Calculated properties

When the recoil ejection of SiF from the surface of (2×1)-reconstructed silicon (100) surface with one fluorine atom bonded to each dimer atom (kick 25° from the outward normal at a random open azimuth to the group SiF as a whole, which has 3 Si-Si bonds to the surface and whose Si lies 1.51 Å below the highest atom, 1.18 nm² cell at 0 K) is calculated with r2SCAN molecular dynamics (remark: this method missed its lab check on differences between elements' cohesive energies; the threshold for a recoil of one of its atoms alone could be quite different), the threshold recoil energy is 8.62 eV and the ratio of the recoil energy threshold to the removal energy with atoms held fixed is 1.38. When the hydrogen–vacancy complex (H(i)–V(O)) in hexagonal La2O3 in P-3m1 (charge -2, spin 3/2, on the O site with 4 La at a mean 2.39 Å, about C3v symmetry, nucleus: O with 4 La at 2.31 to 2.46 Å, 2.41 Å from the atom with the most spin, mean of 3 alike) is calculated with r2SCAN on HSE06 geometries (remark: the ground state is unsure; in a test radical the isotropic part was over 25% off the all-electron value), the isotropic hyperfine parameter a for ¹⁷O is -2.41 MHz and the ¹⁷O dipolar hyperfine coupling T (A∥ = a_iso + 2T) is 1.25 MHz.